Computed values

ordered TiSnTe1.5S0.5Se2 (space group P1) (+1.2% shear, axes [010] and [001]) was studied in SevenNet-l3i5 (machine-learned potential) (remark: without LO-TO splitting), where its highest zone-center phonon equals 394 cm⁻¹.
Sc3BrCl2I6 (space group Cm) was studied in vdW-DF3-opt2 (remark: doubtful), where its hole mass (harmonic mean over directions) equals 1.754 m_e.
AlBAs2 (space group P-4m2) was studied in PBEsol (remark: doubtful: two programs disagree under PBEsol), where its lattice thermal conductivity along the c axis at 300 K equals 23.07 W/(m K).
Ru4V3Ti (space group Im-3m) was studied in r²SCAN+SOC, where its computed band gap equals 0.0 eV.
CdZnSe2 (space group Pmn21) was studied in r2SCAN, where its lowest optical phonon at the zone centre (negative if imaginary) equals 35.43 cm⁻¹, its mean lattice thermal conductivity at 300 K equals 5.243 W/(m K) and its mean lattice thermal conductivity at 300 K with a single isotope of each element equals 5.353 W/(m K).
InAlP2 (space group P-4m2) (-1.5% biaxial strain in the (100) plane) was studied in PBEsol (remark: doubtful), where its static dielectric constant equals 12.
Within PBEsol, PtGeSi (space group P-62m) (remark: without LO-TO splitting) is found to have a highest zone-center phonon of 329 cm⁻¹.
Ga4AuRu2 (space group I4/mmm) was studied in HSE06, where its computed band gap equals 0.0 eV.
TlSbBr6 (space group C2/m) was studied in PBEsol, where its lowest optical phonon at the zone centre (negative if imaginary) equals 19.93 cm⁻¹.
Lu2Ba2O5 (space group P4/mmm) (at 12 GPa) was studied in vdW-DF-cx, where its volume equals 15 Å³ per atom.
NiCoGe2Si2 (space group R-3m) was studied in SevenNet-0 (machine-learned potential), where its volume equals 14 Å³ per atom.
CuSr2Ba2 (space group P4/mmm) was studied in rSCAN (remark: doubtful: it includes the strain energy of another functional's geometry), where its formation energy equals 0.0 eV per atom.
ordered Mo0.5W0.5SeTe (space group P-6m2) was studied in rVV10+SOC, where its electron effective mass equals 0.57 electron masses.
GaTl2LiF6 (space group P-3m1) was studied in PBEsol, where its formation energy equals -2.3 eV per atom.
SnZnSSe (space group Cm) was studied in r2SCAN, where its formation energy equals -0.5 eV per atom.
Within AM05, ordered SrZr0.5Ti0.5O3 (space group C2/m) ((001)-plane biaxial strain: -1.6%) is found to have a computed smallest direct gap of 2.751 eV.